Q: What does ωB97M-V//ωB97X-D3(BJ) give for dissociative ionization of gaseous GeF(OH) to GeF⁺ + OH + 2e⁻ by electron impact (remark: not checked against measurements)?
A: The reaction threshold energy from thermochemistry at 0 K is 12.03 eV.

Task: estimate the ωB97M-V//ωB97X-D3(BJ) result for the gas-phase dissociative ionization e⁻ + Mo(cod)(CO) → Mo(cod) + CO⁺ + 2 e⁻ (cod: 1,5-cyclooctadiene) (remark: not checked against measurements).
Answer: reaction threshold energy from thermochemistry at 0 K 15.61 eV

Task: estimate the PBE0-D3(BJ)//ωB97X-D3(BJ) result for the gas-phase dissociative ionization e⁻ + SiH2Me → SiHMe⁺ + H + 2 e⁻ (remark: not checked against measurements).
Answer: reaction threshold energy from thermochemistry at 0 K 11.12 eV

Task: estimate the CCSD(T)//ωB97X-D3(BJ) result for the gas-phase dissociative ionization e⁻ + BH2(NEtMe) → BH(NEtMe) + H⁺ + 2 e⁻ (remark: not checked against measurements).
Answer: reaction threshold energy from thermochemistry at 0 K 18.12 eV

Task: estimate the r2SCAN-D4//ωB97X-D3(BJ) result for the gas-phase dissociative ionization e⁻ + WF4(NH2) → WF4⁺ + NH2 + 2 e⁻ (remark: not checked against measurements).
Answer: reaction threshold energy from thermochemistry at 0 K 12.37 eV

Task: estimate the ωB97M-V//ωB97X-D3(BJ) result for the gas-phase dissociative ionization e⁻ + Ni(allyl)2 → Ni(allyl) + allyl⁺ + 2 e⁻ (remark: not checked against measurements).
Answer: reaction threshold energy from thermochemistry at 0 K 11.27 eV

Task: estimate the CCSD(T)//ωB97X-D3(BJ) result for the gas-phase DEA pathway from CH3OO to the fragment anion CH3⁻ and its neutral counterpart O2 (parent molecule: methylperoxyl radical) (remark: not checked against measurements).
Answer: reaction threshold energy from thermochemistry at 0 K 1.24 eV

Q: What does B2GP-PLYP-D3(BJ)//ωB97X-D3(BJ) give for the gas-phase dissociative ionization e⁻ + BCl2(Me-amd) → BCl(Me-amd)⁺ + Cl + 2 e⁻ (Me-amd: N,N'-dimethylacetamidinato) (remark: not checked against measurements)?
A: The reaction threshold energy from thermochemistry at 0 K is 9.80 eV.

Q: What does B2GP-PLYP-D3(BJ)//ωB97X-D3(BJ) give for gas-phase negative ion formation via e⁻ + WFCl → WCl + F⁻ (remark: not checked against measurements; includes a large, rough spin-orbit shift; a ground state's spin is unsure)?
A: The reaction threshold energy from thermochemistry at 0 K is 2.80 eV.

Q: What does B2GP-PLYP-D3(BJ)//ωB97X-D3(BJ) give for the gas-phase ion-pair formation e⁻ + AlMe2(OEt) → AlMe2⁺ + OEt⁻ + e⁻ (remark: not checked against measurements)?
A: The reaction threshold energy from thermochemistry at 0 K is 9.50 eV.

Q: What does ωB97M-V//ωB97X-D3(BJ) give for the gas-phase dissociative electron attachment e⁻ + PCl2(SMe) → PCl2⁻ + SMe (remark: not checked against measurements)?
A: The reaction threshold energy from thermochemistry at 0 K is 1.05 eV.

Q: What does PBE0-D3(BJ)//ωB97X-D3(BJ) give for the gas-phase EI fragmentation TaOBr + e⁻ → [TaO]⁺ + Br + 2e⁻ (remark: not checked against measurements; a ground state's spin is unsure)?
A: The reaction threshold energy from thermochemistry at 0 K is 11.70 eV.

Q: What does B2GP-PLYP-D3(BJ)//ωB97X-D3(BJ) give for the DEA reaction of an isolated B(PH3) molecule yielding B⁻ and neutral PH3 (remark: not checked against measurements; a ground state's spin is unsure)?
A: The reaction threshold energy from thermochemistry at 0 K is 0.18 eV.

Task: estimate the CCSD(T)//ωB97X-D3(BJ) result for the gas-phase EI fragmentation InF3(C2H4) + e⁻ → [InF2(C2H4)]⁺ + F + 2e⁻ (remark: not checked against measurements).
Answer: reaction threshold energy from thermochemistry at 0 K 12.50 eV

Task: estimate the ωB97M-V//ωB97X-D3(BJ) result for the gas-phase dissociative ionization e⁻ + Ti(SiCl3)Cl3 → Ti(SiCl3)Cl2 + Cl⁺ + 2 e⁻ (remark: not checked against measurements).
Answer: reaction threshold energy from thermochemistry at 0 K 16.56 eV

Q: What does ωB97M-V//ωB97X-D3(BJ) give for the gas-phase dissociative electron attachment e⁻ + SiF2(OtBu) → SiF(OtBu) + F⁻ (remark: not checked against measurements)?
A: The reaction threshold energy from thermochemistry at 0 K is 0.99 eV.